{"formula": "Cs2AgVS4", "sg": "Fddd, orthorhombic", "xc": "r2SCAN+rVV10", "maximum phonon frequency [cm⁻¹]": 479, "highest Γ-point LO phonon wavenumber [cm⁻¹]": 479, "phonon band center [cm⁻¹]": 177, "Debye temperature from the mean phonon frequency [K]": 340, "widest phononic band gap [cm⁻¹]": 109, "vibrational energy at 0 K [meV/atom]": 33.0}
{"formula": "hcp Co", "xc": "r2SCAN", "total magnetic moment per atom [μB/atom]": 1.75, "observed": "saturation moment per atom 1.7 μB (bulk)"}
{"formula": "MgTiF6", "sg": "R-3, rhombohedral", "case": "negative charge carriers (e⁻)", "xc": "HSE06+SOC", "remark": "The electrons are so heavy that they may hop rather than move in bands, which the calculation assumes", "thermopower at room temperature for a doping level of 1e+18 cm⁻³ [μV/K]": -904, "thermopower at room temperature for a doping level of 1e+19 cm⁻³ [μV/K]": -706, "thermopower at room temperature for a doping level of 1e+20 cm⁻³ [μV/K]": -507, "thermopower at room temperature for a doping level of 1e+21 cm⁻³ [μV/K]": -308}
{"formula": "Cd4BeS5", "sg": "I-4, tetragonal", "xc": "r2SCAN", "remark": "signs depend on the cell's orientation", "electro-optical coefficient r41 [pm/V]": -2.10, "electro-optical coefficient r63 [pm/V]": -1.97, "electro-optical coefficient r51 [pm/V]": -1.63, "electro-optical coefficient r13 [pm/V]": -1.62}
{"formula": "Eu2HoTaO6", "sg": "P2_1/c, monoclinic", "xc": "r2SCAN", "phonon contribution to the Helmholtz free energy (T = 50 K) [meV/atom]": 53, "phonon contribution to the Helmholtz free energy (T = 100 K) [meV/atom]": 50, "phonon contribution to the Helmholtz free energy (T = 200 K) [meV/atom]": 37, "phonon contribution to the Helmholtz free energy (T = 298 K) [meV/atom]": 15, "phonon contribution to the Helmholtz free energy (T = 600 K) [meV/atom]": -92, "phonon contribution to the Helmholtz free energy (T = 1000 K) [meV/atom]": -290}
{"formula": "Ca2MgPt2", "sg": "Immm", "xc": "PBEsol+SOC", "maximum phonon energy [meV]": 41}
{"formula": "SeOF2", "sg": "P2_1, monoclinic", "xc": "r2SCAN+rVV10", "nearest-neighbour bond length d(Se–O) [Å]": 1.77, "nearest-neighbour bond length d(Se–F) [Å]": 1.78}
{"formula": "YIrGe2", "sg": "Immm, orthorhombic", "xc": "r2SCAN+SOC", "remark": "The undoped crystal's own electrons and holes change the coefficient by 10 μV/K or more up to 10²¹ per cm³ at 300 K, up to 10²¹ at 600 K and up to 10²¹ at 900 K, and the second set's often at heavier doping and lower temperature too. Those values, of which some even have their sign reversed, hang on the overlap, and on giving electrons and holes the same relaxation time. HSE06 gives these bands no gap", "σa/τ (undoped, 300 K) [×10¹⁸ per Ω m s]": 380, "σa/τ (undoped, 600 K) [×10¹⁸ per Ω m s]": 370, "σa/τ (undoped, 900 K) [×10¹⁸ per Ω m s]": 370, "undoped conductivity σ along lattice vector b divided by scattering time τ at room temperature [×10¹⁸ per Ω m s]": 80, "undoped conductivity σ along lattice vector b divided by scattering time τ at 600 K [×10¹⁸ per Ω m s]": 81, "undoped conductivity σ along lattice vector b divided by scattering time τ at 900 K [×10¹⁸ per Ω m s]": 84}
{"formula": "SrGe(PO4)2", "sg": "C2/c, monoclinic", "case": "at 600 K", "xc": "r2SCAN", "ω at 50% κph accumulation [cm⁻¹]": 68, "ω at 90% κph accumulation [cm⁻¹]": 419}
{"formula": "Sr2BiGaS5", "sg": "Cmc21", "case": "at 300 K", "xc": "r2SCAN+rVV10", "lattice contribution to the thermal conductivity along a within one grain of size 100 nm [W m-1 K-1]": 2.3, "lattice contribution to the thermal conductivity along b within one grain of size 100 nm [W m-1 K-1]": 0.73, "intragrain lattice thermal conductivity along c for a grain size of 100 nm [W m-1 K-1]": 0.83}
{"formula": "Ca2Sc2Si2O", "sg": "I4/mmm, tetragonal", "case": "at 600 K", "xc": "r2SCAN", "percentage ratio of third-order to harmonic forces under classical thermal sampling": 20, "Γ_4ph as a percentage of Γ_total for heat-carrying phonons": 12, "coherences' conductivity κC as a percentage of total lattice thermal conductivity": 6}
{"formula": "CuBS2", "sg": "P2_1, monoclinic", "xc": "r2SCAN", "maximum squared thickness-shear coupling factor [%]": 9.5, "largest effective transverse piezoelectric coefficient of a clamped film [C/m2]": 0.83, "largest piezoelectric energy harvesting (PEH) figure of merit [GPa]": 8.0}
{"formula": "Sr3As2", "sg": "Pnma, orthorhombic", "case": "holes", "xc": "r2SCAN+SOC", "remark": "The undoped crystal's own electrons and holes change the coefficient by 10 μV/K or more up to 10¹⁸ per cm³ at 900 K, and the second set's often at heavier doping and lower temperature too. Those values hang on the gap, and on giving electrons and holes the same relaxation time. r2SCAN usually makes a gap too narrow. HSE06 gives these bands a gap of 1.38 eV", "thermopower at room temperature for a doping level of 1e+18 cm⁻³ [μV/K]": 494, "thermopower at room temperature for a doping level of 1e+19 cm⁻³ [μV/K]": 301, "thermopower at room temperature for a doping level of 1e+20 cm⁻³ [μV/K]": 143, "thermopower at room temperature for a doping level of 1e+21 cm⁻³ [μV/K]": 52}
{"formula": "Li2SiO3", "sg": "Cmc2_1, orthorhombic", "xc": "r2SCAN", "remark": "signs depend on the cell's orientation", "piezoelectric charge constant (d15) [pC/N]": -1.8, "piezoelectric charge constant (d24) [pC/N]": -2.1, "piezoelectric charge constant (d31) [pC/N]": -3.4, "piezoelectric charge constant (d32) [pC/N]": -4.3, "piezoelectric charge constant (d33) [pC/N]": 10.1}
{"formula": "CaZrN2", "sg": "R-3m, rhombohedral", "case": "negative charge carriers (e⁻)", "xc": "HSE06+SOC", "thermopower at room temperature for a doping level of 1e+18 cm⁻³ [μV/K]": -472, "thermopower at room temperature for a doping level of 1e+19 cm⁻³ [μV/K]": -277, "thermopower at room temperature for a doping level of 1e+20 cm⁻³ [μV/K]": -109, "thermopower at room temperature for a doping level of 1e+21 cm⁻³ [μV/K]": -27}
{"formula": "HgAl2Te4", "sg": "I-4", "case": "at 300 K", "xc": "r2SCAN+rVV10", "lattice heat conductivity [W m-1 K-1]": 1.9, "kL (no isotope scattering) [W m-1 K-1]": 1.9, "lattice thermal conductivity including grain-boundary scattering (100 nm grains) [W m-1 K-1]": 1.0, "lattice component of thermal diffusivity [mm²/s]": 1.5, "constant-volume heat capacity [MJ/(m³ K)]": 1.21, "heat-capacity-weighted phonon–phonon linewidth in per cent of frequency": 1.3}